a shorted capacitor of polar (Pca21) Hf0.5Zr0.5O2 (001) between Ta-ended TaN(111) electrodes, 8 cation planes thick, ordered alloy, rock-salt TaN strained to fit the film, abrupt single-domain model, polarization counted from cubic fluorite, with 1/2 O removed and 1/2 N added for each outermost cation at its top interface, polarized toward the top interface, at the interface that the polarization points away from / r2SCAN+rVV10 (remark: not checked against measurements; an electrode reconstructed) / areal density of O(film)–Ta(electrode) contacts 22.7 per nm² / minimum d(O–Ta) across the interface (film O, electrode Ta) 2.12 Å / average contact length d_avg from oxygen in the film to tantalum in the electrode 2.18 Å / areal density of Zr(film)–Ta(electrode) contacts 13.9 per nm² / minimum d(Zr–Ta) across the interface (film Zr, electrode Ta) 2.88 Å / average contact length d_avg from zirconium in the film to tantalum in the electrode 3.43 Å